Simulation summary

| formula | symmetry | system | functional | formation energy [eV] |
|---|---|---|---|---|
| rhombohedral Y2ScInN4 | R3m | neutral Sc antisite on the Y site (ScY) (site 2 of 2), 32-atom cell, from the pure elements | SevenNet-0 (machine-learned potential) | -0.4 |
| cubic Si5C3 | P-43m | neutral C self-interstitial (C_i), 32-atom cell, C-rich | PET-OMat-S (machine-learned potential) | 1.7 |